At the HISS level, a Ga vacancy with added 2 H near the interface of pseudomorphic Al0.25Ga0.75N on GaN(0001) (4.2 Å into the Al0.25Ga0.75N from interface 1, the Ga face, (0001), of GaN against Al0.25Ga0.75N) (remark: one site in one model; a broken-symmetry spin state; not checked against measurements) shows a binding energy against dissociation into 2 free H atoms (positive = bound), with charge +1 conserved of 9.48 eV.
At the HSE level, a regular Hf-O bond near the interface of HfO2/nitrided SiO2 on Si(001) (1.1 Å into the amorphous SiO2 from interface 2, the first interface of SiO2 with HfO2, total charge 0, reaction: Hf-O + HF → Hf-F + H-O) (remark: one path at one site in one model; a doubtful saddle; may include a change elsewhere in the stack; no saddle lies above both ends; not checked against measurements) shows a barrier for the forward reaction of 1.78 eV and a backward barrier of 0.00 eV.
At the r²SCAN ΔSCF on r²SCAN+rVV10 geometries level, a C atom (in C7H6O; bonded to H and 2 C; one of 5 alike) of reacted benzaldehyde (inserted into a surface Si-Si bond) on Si(100)-(2×1) with the dangling bond of every dimer atom saturated by one Cl (adsorbed at an areal density of 0.85/nm²) (remark: not checked against measurements; other products may be lower) shows a core-level C 1s binding-energy shift (relative to C bonded to H and 2 C in gaseous benzaldehyde, a mean over 5 such atoms) of -1.32 eV, an initial-state part of the C 1s shift (relative to C bonded to H and 2 C in gaseous benzaldehyde, a mean over 5 such atoms) of -0.09 eV and a final-state (screening) part of the C 1s shift (relative to C bonded to H and 2 C in gaseous benzaldehyde, a mean over 5 such atoms) of -1.23 eV.
According to RPBE, intergranular diffusion of Cu along the Σ5 (001) twist grain boundary of fcc Rh (remark: the same calculation in r2SCAN missed its lab check; may depend on the cell's width) has a Cu interstitial(cy) energy relative to the Cu ground-state configuration there of 1.13 eV.
According to HSE06+D3(BJ)//r²SCAN+rVV10, the Pd monomer on monolayer MoSe2 (remark: the same calculation in r2SCAN+rVV10 missed its lab check on metal adatoms) has an E_b of the adatom relative to the free atom (negative = bound) of -2.215 eV.
At the r²SCAN+rVV10//rev-vdW-DF2 level, the reaction Co(Me-amd)2* → Co(CH3NC(CH2)NCH3)(Me-amd)* + H* on Si-terminated CoSi2(111) precovered with 6.1 Co per nm² (1.49 nm² cell, Me-amd: N,N'-dimethylacetamidinate) (remark: the same calculation in rev-vdW-DF2 missed its lab check on clean surfaces' barriers; may include the slab's own magnetism; the program warned about an electronic state; may be bound too weakly, as this method favours another spin) shows a forward activation barrier from the adsorbed reactant of 0.78 eV and a TS energy vs. gas-phase reactant of -3.27 eV.
According to r²SCAN, an O atom (bonded to 3 In and 1 Zn; to 3 In without the defect; 2.79 Å from the defect) at interstitial H (charge -1; as H on metal; nearest metals In at 1.8 Å, In at 2.8 Å, Zn at 2.9 Å, Ga at 3.2 Å and In at 3.2 Å) in amorphous mixed oxide of indium, gallium and zinc in the atomic proportions 10:1:1 (remark: not checked against measurements; a learned potential made the glass; usually not the lowest form at this charge; includes a lasting rearrangement of the glass; without the cell's charged background, about 0.2 eV higher per unit of positive charge; with the core hole its sign may differ) has an initial-state O 1s core-level shift (CLS) from the mean O binding energy in the defect-free film of -0.22 eV and a ΔE_B(O 1s, initial state) with respect to the same site in the defect-free cell of -0.01 eV.
According to HSE, a Vac_O-Cl_O pair in monoclinic zirconia (charge 0, spin 1/2, on the O site with 3 Zr at a mean 2.09 Å and the O site with 3 Zr at a mean 2.09 Å, about C1 symmetry, nucleus: Zr with 6 O at 2.03 to 2.32 Å, 4.01 Å from the atom with the most spin) (remark: not checked against measurements; the sign means little, as η is near 1) has a quadrupole interaction constant eQV_zz/h for zirconium-91 of -39.1 MHz and a quadrupole asymmetry parameter of 0.99.
According to r²SCAN, an O atom (bonded to 4 In; 3.43 Å from the defect) at an O vacancy (charge +2; the missing O was bonded to 4 In; nearest metals In at 2.0 Å, In at 2.3 Å, In at 2.5 Å, In at 2.6 Å and In at 3.1 Å) in amorphous mixed oxide of indium, gallium and zinc in the atomic proportions 4:1:1 (remark: not checked against measurements; a learned potential made the glass; includes a lasting rearrangement of the glass; without the cell's charged background, about 0.2 eV higher per unit of positive charge; with the core hole its sign may differ) has an initial-state O 1s core-level shift (CLS) from the mean O binding energy in the defect-free film of 0.33 eV and a ΔE_B(O 1s, initial state) with respect to the same site in the defect-free cell of 0.25 eV.
At the PBE0-D3(BJ)//ωB97X-D3(BJ) level, gaseous Co(NO) (name: nitrosylcobalt) (remark: the double hybrid and the other functionals disagree; a ground state's spin is unsure; lacks the spin-orbit correction) shows a vertical ionization energy of 7.44 eV.
At the PBEsol on HSE06 geometries level, a Vac_O-W_Hf pair in HZO in Pc, monoclinic (polar orthorhombic phase, Hf and Zr in alternate (001) planes, charge +1, spin 1/2, on the O site with 2 Hf and 2 Zr at a mean 2.19 Å, about C1 symmetry, nucleus: Zr with 7 O at 2.02 to 2.27 Å, 3.44 Å from the atom with the most spin) (remark: hardly checked against measurements for such a metal; the isotropic part lacks core polarization) shows a b(⁹¹Zr) (axial hf coupling, A∥ = a + 2b) of -0.59 MHz.
At the HSE06 on r²SCAN geometries level, a Zn atom (bonded to 4 O; to 5 O without the defect; 2.82 Å from the defect) at interstitial H (charge -1; as a hydroxyl; nearest metals Zn at 2.5 Å, In at 2.7 Å, Zn at 2.7 Å, Zn at 2.8 Å and In at 3.1 Å) in amorphous mixed oxide of indium, gallium and zinc in the atomic proportions 2:1:3 (remark: such values missed their lab check; a learned potential made the glass; metals trap two of the electrons, and in HSE06 such forms are almost never as stable as charge +1; includes a lasting rearrangement of the glass) shows a ⁶⁷Zn quadrupolar coupling constant C_Q of -25.4 MHz.
According to ωB97M-V/SMD//B3LYP-D4, acid hydrolysis of the In–P bond in the InP cluster model In(OH)2(H2O)-PH2 by aqueous H3O⁺ (explicit solvation by 6 extra waters, 1 molar etchant, hydrolytic mechanism) (remark: this method missed its lab check; includes the metal's uptake of water; the metal may hold too few waters) has a reactant-complex free energy at 25 °C, referenced to the free reactants of -50.6 kJ mol⁻¹, a TS1 Gibbs energy minus the sum of the isolated reactant Gibbs energies (H transfer, T = 25 °C) of 37.4 kJ mol⁻¹, a G_rel of the intermediate (bond retained, no new ligand but H₂O on the metal, T = 25 °C, isolated reactants as zero) of -26.9 kJ mol⁻¹ and a free energy of the product complex with respect to the isolated reactants at 25 °C of -33.4 kJ mol⁻¹.
According to r²SCAN, a Zn atom (bonded to 4 O; 3.68 Å from the defect) at interstitial H (charge +1; as a hydroxyl; nearest metals Ga at 2.4 Å, Ga at 2.4 Å, Zn at 2.4 Å, Ga at 2.8 Å and Zn at 3.1 Å) in amorphous mixed oxide of indium, gallium and zinc in the atomic proportions 1:4:1 (remark: not checked against measurements; a learned potential made the glass; without the cell's charged background, about 0.2 eV higher per unit of positive charge; with the core hole its sign may differ) has an initial-state Zn 1s core-level shift (CLS) from the mean Zn binding energy in the defect-free film of 0.36 eV and a ΔE_B(Zn 1s, initial state) with respect to the same site in the defect-free cell of 0.08 eV.
According to HSE06 on r²SCAN geometries, a metal with a share of the trapped electrons at interstitial H (charge -1; with two electrons trapped on metals) in amorphous mixed oxide of indium, gallium and zinc in the atomic proportions 1:1:2 (remark: such values missed their lab check; a learned potential made the glass; some sites may ionize in a larger cell; most sites include a lasting rearrangement of the glass; most sites are probably less stable than at charge +1) has an absolute ⁶⁷Zn C_Q (mean of 11 sites where that metal is Zn) of 22.6 MHz, a smallest magnitude of C_Q = e²qQ/h for ⁶⁷Zn among 11 sites where the species is Zn of 12.4 MHz, a maximum magnitude of the ⁶⁷Zn quadrupolar coupling constant C_Q over 11 sites where that atom is Zn of 31.3 MHz and a standard deviation (1σ) of the magnitude of the ⁶⁷Zn quadrupolar coupling constant C_Q over 11 Zn sites of 6.4 MHz.
According to r²SCAN+rVV10, the (10-10) surface of GaN, capped with one F per top-layer Ga and one H per top-layer N, after removal of 3.0 N per nm² with 3 F put in place of each (surface unit cell of 0.99 nm²) (remark: a rebuilt layer, which a real surface needn't reach; from a provisional projection) has an avg. ICOHP (Ga–N back bonds, intact), before modification, surface Ga binding 1 added F of -5.65 eV and a ⟨ICOHP⟩ of intact Ga–N backbonds, after modification, surface Ga with 1 added F of -5.74 eV.
At the harmonic transition-state theory on RPBE//rev-vdW-DF2 level, the reaction Al(CH3)* + H* → Al* + CH4* on Al-terminated D023-ZrAl3(110) shows a log10 of the forward rate coefficient in s⁻¹ per surface site at 200 °C, for unit coverages of the reactants of -7.4, a log10 of the forward rate coefficient in s⁻¹ per surface site at 300 °C, for unit coverages of the reactants of -3.8, a log10 of the forward rate coefficient in s⁻¹ per surface site at 400 °C, for unit coverages of the reactants of -1.3 and a log10 of the reverse rate constant in s⁻¹ at 300 °C, per site at unit coverages of -6.0.
According to transition-state theory on PBEsol with r²SCAN+rVV10's prefactor, Pd_1 on Ag(100) (remark: the same calculation in r2SCAN+rVV10 missed its lab check on barriers; the prefactor is assumed, and may be tenfold off) has an exchange rate per path with a surface atom at 25 °C of 22 s⁻¹, an exchange rate per path with a surface atom at 100 °C of 3800 s⁻¹, an exchange rate per path with a surface atom at 250 °C of 1.4e+06 s⁻¹ and an exchange rate per path with a surface atom at 400 °C of 3.5e+07 s⁻¹.
According to r²SCAN on HSE06 geometries, a Zr_Hf-Lu_Hf pair in monoclinic hafnium oxide (charge 0, spin 1/2, about C1 symmetry, nucleus: O with 3 Hf at 2.04 to 2.20 Å, 2.69 Å from the atom with the most spin) has a ¹⁷O nuclear quadrupole coupling e²Qq/h of -1.73 MHz and a Voronoi atomic spin population ρ of 0.078 electrons.
According to r²SCAN, amorphous Si2N2O with one added Ba atom (averaged over the lowest-energy site in each cell) (remark: not checked against measurements; a learned potential made the glass; the guest binds to a flaw of the glass in some cells; a charge between them is left out, as it didn't stay on the guest) has a (+2/0) thermodynamic transition level above the valence band edge of 1.68 eV.
According to HSE, a Zr_Al-Si_Al pair in alpha-alumina in R-3c, rhombohedral (charge +1, spin 1/2, about C1 symmetry, nucleus: Al with 6 O at 1.83 to 2.03 Å, 3.53 Å from the atom with the most spin) (remark: this charge is never the stable one; the isotropic part lacks core polarization) has an isotropic ²⁷Al HFCC of 26.9 MHz and a ²⁷Al dipolar hyperfine coupling b (A_∥ = a_iso + 2b) of 1.33 MHz.
At the PBEsol on r²SCAN geometries level, Ni dopant at an Zr lattice site, cation-plane coherent TB on (111), in zirconium nitride in Fm-3m, cubic (remark: not checked against measurements; the reference site may not be converged; a lower structure may be missing) shows a segregation energy at the site closest to the fault plane (negative = bound) of 0.294 eV and an E_seg at the most stable site near the fault, negative for binding of 0.125 eV.
At the HSE06 on r²SCAN+rVV10 geometries level, Hf0.25Zr0.75O2:Ga (12.5 cat%) in the monoclinic P21/c phase with compensating V_O on 3.12% of sites (0 GPa, Zr21Hf7Ga4O62 quasirandom supercell, single configuration) (remark: not checked against measurements; the polar phase is strongly distorted) shows a relative energy (polar Pca2_1 phase = 0) of -56.9 meV per formula unit.
At the r²SCAN+rVV10 level, the added Fe atom (originally bonded to 4 Fe) on adatom on Fe(110) (surface unit cell of 1.44 nm²) shows a Bader charge of the Fe atom of 0.10 e and a shortest bond distance from the Fe atom to the surface of 2.33 Å.
According to harmonic transition-state theory on RPBE//rev-vdW-DF2, the reaction Ru(cymene)(chd)* → Ru(chd)* + cymene* on Ru(10-11) (chd: 1,3-cyclohexadiene, cymene: p-cymene) (remark: the program warned about an electronic state; the path may rise further; only an estimate, as no saddle converged; the reactant is unbound in this method, so this means little) has a log10(k_f/s⁻¹) at 200 °C of 2.0, a log10(k_f/s⁻¹) at 300 °C of 3.9 and a log10(k_f/s⁻¹) at 400 °C of 5.2.
According to r²SCAN, Ge substituting for Cu at the Σ5 (210)[001] symmetric tilt grain boundary in fcc Cu (one Ge atom per 0.14 nm² of boundary, pulled along its normal at 0 K with the lateral lattice held, 30-site bicrystal 3.6 Å across at its narrowest with boundaries 12 Å apart, strain counted from the clean bicrystal's length, tension positive) (remark: not fully relaxed) has a stress along the loading direction at 21% strain of 6.2 GPa.
According to r²SCAN + T-matrix and Boltzmann transport, Ni_i in wurtzite aluminum nitride in P63mc, hexagonal (orientation-averaged, 1E20 defects/cm3, defect charge +1 e, 1 unpaired e⁻, free-carrier scattering not included) (remark: this method missed its lab check on dopants that give free carriers; the defect's scattering is probably a little low; leaves out scattering by the defect's spin or reorientation) has a suppression of the phonon thermal conductivity at 300 K of 67 % and an additional thermal resistivity at 300 K of 5.8 m K/kW.
At the r²SCAN+rVV10//rev-vdW-DF2 level, CH3CCHC(CH2)O* → CH3CCHCCH2* + O* on Al/Cu-terminated θ-CuAl2(101) (remark: the same calculation in rev-vdW-DF2 missed its lab check) shows a forward activation barrier from the adsorbed reactant of 0.35 eV.
According to HSE, a P_Si-B_Si pair in sinoite (disilicon dinitride oxide) (charge -1, spin 1/2, about C1 symmetry, nucleus: P with 1 O at 1.65 Å and 3 N at 1.68 to 1.74 Å, part of the defect and with the most spin) (remark: this charge is never the stable one; the isotropic part lacks core polarization) has an A_iso(³¹P) of 1610 MHz and a dipolar ³¹P hyperfine coupling T (A∥ = A_iso + 2T) of 123 MHz.
At the r²SCAN on HSE06 geometries level, a Sc_Si-Ga_Si pair in 4H-silicon carbide (4H polytype, charge -1, spin 1/2, on the hexagonal site of Si and the quasi-cubic site of Si, about Cs symmetry, nucleus: Si with 4 C at 1.87 to 1.89 Å, 4.51 Å from the atom with the most spin, mean of 2 alike) shows a Voronoi atomic spin population ρ of 0.008 electrons.
According to HSE06 (partly with r²SCAN force constants) + T-matrix and Boltzmann transport, Sc_In in bixbyite indium oxide (In site with C2 symmetry, charge state +2, free-carrier scattering neglected) (remark: the same calculation in r2SCAN missed its lab check on dopants that give free carriers; the defect's scattering is probably a little low) has a defect concentration for a 10% reduction in lattice thermal conductivity at 300 K of 9e+19 cm^-3.
At the r²SCAN with half a core hole level, an O atom (neighbours Zn at 1.90 Å (which has 3 O), Zn at 1.92 Å (3 O), Zn at 1.97 Å (4 O), Zn at 2.08 Å (4 O); 2.61 Å from the defect) at an O vacancy (charge +2; the missing O was bonded to 1 Ga and 3 Zn; nearest metals Zn at 2.3 Å, Zn at 2.4 Å, Ga at 2.7 Å, Zn at 2.7 Å and Zn at 3.2 Å) in amorphous Ga-Zn oxide (Ga:Zn = 1:5) (remark: such values missed their lab check; a learned potential made the glass) shows an E_onset(with defect) − E_onset(without defect) for the same atom's O K-edge absorption of 0.16 eV and an E_centroid(with defect) − E_centroid(without defect) for the same atom's O K-edge absorption of -0.23 eV.